{"compound": "Co", "system": "(111) film, about 8 Å thick, with Pd for the outermost Co", "method": "PBE", "WF [eV]": 5.03}
{"compound": "Sn3SeTe2(010) surface", "space_group": "C2/m", "system": "thickness t = 19.7 Å", "method": "TPSS", "WF [eV]": 4.14}
{"compound": "ZrTi5N6(100) surface", "space_group": "C2/m", "system": "thickness t = 6.4 Å", "method": "r²SCAN+rVV10", "WF [eV]": 2.95}
{"compound": "rock-salt yttrium arsenide(001) surface", "space_group": "Fm-3m", "system": "thickness t = 11.5 Å", "method": "WC", "WF [eV]": 4.03}
{"compound": "Zr3Ru3VSi2", "space_group": "P-62m", "system": "(10-10) surface, 11.5 Å film", "method": "r²SCAN", "WF [eV]": 3.44}
{"compound": "PtNiAl2(100) surface", "space_group": "Pmn2_1", "system": "thickness t = 4.1 Å", "method": "PBE", "WF [eV]": 4.70}
{"compound": "rhodium (Rh)", "system": "(11-20) slab, ≈8-Å-thick layer", "method": "RPBE+SOC", "WF [eV]": 4.35}
{"compound": "NbWSi4(100) surface", "space_group": "C2/m", "system": "thickness t = 8.0 Å", "method": "LDA", "WF [eV]": 4.43}
{"compound": "tantalum disilicide (TaSi2)", "space_group": "Fddd", "system": "(001) surface, thickness t = 6.5 Å", "method": "PBE", "WF [eV]": 4.24, "observed": "TaSi2 (P6222): work function 4.71 eV (298 K)"}
{"compound": "Zr2Ti2Te7Se", "system": "sheet", "method": "PBEsol", "WF [eV]": 4.96}
{"compound": "tantalum (Ta)", "system": "(110) slab, ~14 Å thick, outermost Ta replaced by W", "method": "r²SCAN", "WF [eV]": 4.76}
{"compound": "Sn2Sb2Se5", "space_group": "Cm", "system": "(010) surface, 8.9 Å film", "method": "WC", "WF [eV]": 4.74}